SrCaU2O8 [P2/m] / hybrid DFT (HSE06) (remark: doubtful: it includes the strain energy of another functional's geometry) / ΔH_mix relative to SrUO4 (R-3m) and CaUO4 (R-3m): 6.514 meV/atom